Within r²SCAN+rVV10, monoclinic P21/c-phase HfO2 containing Zr on 25% of the cation sites, with the dopants filling one cation plane and then the adjacent one, normal to the polar phase's c axis (stress-free, Hf24Zr8O64 cell) is found to have a crystal density of 9.097 g/cm^3 and an effective IR-active phonon frequency of 347 cm^-1.
Within r²SCAN+rVV10, B-doped m-ZrO2 (P21/c), 12.5 cat% B, with 3.12% compensating O vacancies (stress-free, one quasi-random Zr28B4O62 cell) is found to have a crystal density of 5.345 g/cm^3 and an effective IR-active phonon frequency of 370 cm^-1.
Within r²SCAN+rVV10, 6.25 cat.% Al + 6.25 cat.% Sc co-doped tetragonal ZrO2 (P42/nmc) with compensating O vacancies on 3.12% of O sites (stress-free, one quasi-random Zr28Al2Sc2O62 cell) (remark: the tetragonal cell is distorted, and is tetragonal only on average) is found to have a crystal density of 5.759 g/cm^3 and an effective IR-active phonon frequency of 263 cm^-1.
tetragonal P42/nmc Hf0.5Zr0.5O2 with Be substituting 3.12% of the cation sites and charge-compensating vacancies on 1.56% of the O sites (clamped to the polar phase's (001) plane at +2% biaxial strain, in its own lowest orientation, one quasi-random Zr16Hf15BeO63 cell) was studied in r²SCAN+rVV10 (remark: the tetragonal cell is distorted, and is tetragonal only on average), where its crystal density equals 7.749 g/cm^3 and its effective IR-active phonon frequency equals 235 cm^-1.